OH-terminated amorphous InGaZnO4 (6.9 OH nm⁻²), surface Ga atom (bonded to 4 O, and to N of the adsorbate; 2.3 Å below the adsorbate-free surface's top heavy atom) beside intact adsorbed HNMe2, θ = 0.86 nm⁻²
functional: HSE06 ΔSCF on r²SCAN+rVV10 geometries
remark: its lab check passed, but had no case like this; one small patch, and a learned potential made the glass; the surface is metastable, as it has a lower form; its calibration, in a metal, may not carry over
gallium 2p3/2 ionisation energy referred to the adsorbate-free surface's vacuum level after calibration against a single measured line: 1122.34 eV